Calculated properties

Formula  Symmetry  Case  Functional  Result
LiZn2ScS4  Pmn21  -  derived from r2SCAN+rVV10 and from the RPA on formation and cohesion (on r2SCAN's orbitals)  heat of formation per volume by the RPA 10.68 kJ/cm³
hexagonal La<sub>2</sub>SbO<sub>5</sub>  #186  -  the learned potential PET-MAD, at its own relaxed structure and not DFT's  volume in a learned potential, at its own relaxed structure 14.95 Å³ per atom; formation energy in a learned potential, at its own relaxed structures -2.832 eV per atom; energy above rivals in a learned potential, at its own relaxed structures 163 meV per atom
monoclinic CrIrO<sub>5</sub> (chromium iridium oxide)  #5  (201) surface plane  r²SCAN  work function 6.93 eV
orthorhombic Li<sub>3</sub>FeN<sub>2</sub> (lithium iron nitride)  #51  -  r²SCAN  net magnetic moment 0.00 μB per atom